First-principles data

## RuAl in Pm-3m, step along [1-11] on the (110) surface, unreconstructed, one layer high, from the vicinal (5 4 -1) surface with terraces 10.9 Å wide, for the Ru atom with 8 neighbours within 3.09 Å
PBEsol results
outward relaxation perpendicular to the vicinal surface relative to the bulk-terminated position: -0.17 Å
mean bond strain with respect to the bulk crystal: -2.7 %
centre of gravity of the occupied d states referenced to the Fermi energy: -1.84 eV